Calculated properties

Q: What does PBEsol give for SrV2P4O14 in P-1 (ε_[010] = -1.5%, uniaxial)?
A: The a-axis lattice constant is 4.816 Å, the lattice parameter b is 7.014 Å, the cell parameter along the c axis is 7.911 Å, the density ρ is 3.471 g/cm^3, the nearest-neighbor distance averaged over all atoms is 1.613 Å and the shortest V nearest-neighbour distance is 1.932 Å.

In experiments on CdSe (P63mc), a = 6.05 Å and the density is 5.67 g/cm³ (hexagonal).
Q: What does PBEsol give for wurtzite cadmium(II) selenide?
A: The a-axis lattice constant is 4.296 Å, the cell parameter along the c axis is 7.013 Å, the density ρ is 5.672 g/cm^3, the nearest-neighbor distance averaged over all atoms is 2.629 Å, the shortest Se nearest-neighbour distance is 2.629 Å and the longest Se–neighbour distance in the first coordination sphere is 2.634 Å.

Task: estimate the PBEsol result for WTi3O8 in P2/m (+2.25% [010]/[001] shear strain).
Answer: total energy per atom referenced to zero strain 1.850 meV/atom and shearing stress (τ) 2.477 GPa

Task: estimate the PBEsol+SOC result for HgHfNSb in P3m1 (remark: doubtful).
Answer: electronic density of states near the Fermi level (within about 0.2 eV) 0.184 states/eV per atom